Calculated properties

- fcc Cu bicrystal with substitutional Se at its Σ5 (310)[001] symmetric tilt boundary, coverage of 1 Se per 0.20 nm² of grain boundary, strained in tension perpendicular to the boundary at 0 K without Poisson contraction, 40-site bicrystal supercell with a smallest lateral dimension of 3.6 Å and boundaries separated by 12 Å: PBEsol (remark: not checked against measurements; usually a few % past an instability) theoretical tensile strength (peak normal stress) 13.2 GPa
- Hg substituting for Al at the Σ7 (321)[-111] symmetric tilt grain boundary in fcc Al, coverage of 1 Hg per 0.30 nm² of grain boundary, strained in tension perpendicular to the boundary at 0 K without Poisson contraction, 52-site bicrystal supercell with a smallest lateral dimension of 4.9 Å and boundaries separated by 14 Å: PBEsol (remark: not checked against measurements; a rearranged structure's, as its atoms slid first; usually a few % past an instability) theoretical tensile strength (peak normal stress) 8.7 GPa
- Σ5 (310)[001] symmetric tilt grain boundary in bcc Mo, tension normal to the boundary at 0 K, lateral lattice fixed, 52-site bicrystal, minimum width 5.2 Å, boundary spacing 13 Å, 450 eV cutoff: r²SCAN (remark: not checked against measurements; usually a few % past an instability) theoretical tensile strength (peak normal stress) 30.9 GPa
- indium phosphide (space group #216), tensile loading in the [221] direction, uniaxial stress state: RPBE (remark: the same calculation in r2SCAN missed its lab check) ideal strength in tension (first peak of the true stress vs. strain curve) 9.34 GPa